DFT results

PBEsol run on Sb₂GaP₂As [Imm2, no. 44] finished: volume = 25.8 Å³/atom
r2SCAN+rVV10 run on Sc₄Ni₃In [R3̄m, no. 166] finished: volume = 17.1 Å³/atom
HSE06 run on LiCa₂AlSe₄ [I4̄, no. 82] finished: volume = 28.9 Å³/atom
r²SCAN run on Y2Ir4InGe3 [P-4m2] finished: volume = 18.4 Å³/atom
AM05 run on BaAs3 [C2/m], +1% uniaxial strain along [001] finished: volume = 27.8 Å³/atom
HSE06 run on Li₃CuF₆ [R3, no. 146] finished: volume = 9.7 Å³/atom
MACE-MPA-0 (machine-learned potential) run on Zr₂FeNi₉ [P4/mmm, no. 123] finished: volume = 12.6 Å³/atom
MACE-MPA-0 (machine-learned potential) run on BaAg₂CuF₈ [I4̄, no. 82], at 10 GPa finished: volume = 13.0 Å³/atom
r²SCAN run on Zr₄TiMg₅ [P4/mmm, no. 123], +1% biaxial strain in the (001) plane finished: volume = 21.3 Å³/atom
PBEsol run on Ti2Pd3NiGe3 [Amm2], -2.25% biaxial strain in the (001) plane finished: volume = 14.5 Å³/atom
PET-OMat-S (machine-learned potential) run on Co5Fe3 [Pmmm] finished: volume = 11.3 Å³/atom
MACE-MPA-0 (machine-learned potential) run on Lu₂ZnGe₂ [Immm, no. 71] finished: volume = 20.2 Å³/atom
MACE-MPA-0 (machine-learned potential) run on AuCu₂Al [P4/mmm, no. 123] finished: volume = 14.0 Å³/atom
PBEsol run on In4SnSb2Se [I-42m] finished: volume = 33.6 Å³/atom
PBEsol run on Ti₂Nb₂MoNi [P4mm, no. 99], +3% biaxial strain in the (110) plane finished: volume = 15.8 Å³/atom
SevenNet-0 (machine-learned potential) run on Co₄Si₅ [I4/mmm, no. 139] finished: volume = 10.8 Å³/atom